{"formula": "beta-gallium oxide", "sg": "C2/m", "case": "O vacancy next to Ca at the Ga position, charge 0, spin 1/2, on the O site with 3 Ga at a mean 1.91 Å and the Ga site with 6 O at a mean 2.00 Å, about C1 symmetry, nucleus: Ca with 5 O at 2.14 to 2.31 Å, part of the defect, 3.21 Å from the atom with the most spin", "xc": "HSE", "remark": "this charge is never the stable one; the isotropic part lacks core polarization", "a_iso for calcium-43 [MHz]": -27.5, "anisotropic ⁴³Ca hyperfine constant b (A∥ = a + 2b) [MHz]": -3.09}
{"formula": "wurtzite aluminum nitride", "sg": "P63mc", "case": "Ca at the Al position next to C at the N position, charge -1, spin 1/2, about C3v symmetry, nucleus: Ca with 3 N at 2.19 to 2.20 Å and 1 C at 2.25 Å, part of the defect, 2.25 Å from the atom with the most spin", "xc": "DD-PBE0 on HSE06 geometries", "remark": "the isotropic part lacks core polarization", "a_iso for calcium-43 [MHz]": -61.6, "anisotropic ⁴³Ca hyperfine constant b (A∥ = a + 2b) [MHz]": -8.20}